a free-standing (100) film of 7 cation layers cut from rock salt (Fm-3m) MgO, 3×3 cell, bare, doped with 1 Sr for Mg per 79 Å² cell, dopants in the outermost cation layer by r2SCAN+rVV10 (remark: not checked against measurements) → mean change on doping in the bond vectors of cation layer 7 (counted from the face near the dopants) 0.00 Å